transition-state theory on optB88-vdW//r2SCAN+rVV10 predicts that the reaction O-H* + HfCl4 → O-HfCl3* + HCl at a full inhibitor layer of hexafluoroacetylacetone (enol) (bound by Hhfac + OH* → C5HO2F6* + H2O; 2.5 per nm²), less one molecule per cell, on amorphous HfO2 with 6.7 OH/nm² (1.19 nm² periodic slab, gas held at 10 Pa) (remark: not checked against measurements; one patch of a glass that a learned potential made; the reference layer relaxed to a lower form; with estimated vibrations) has a log10 of net reaction events per site per second at 150 °C, disregarding competing reactions of 4.1, a log10 of net reaction events per site per second at 250 °C, disregarding competing reactions of 4.1 and a log10 of net reaction events per site per second at 350 °C, disregarding competing reactions of 4.1.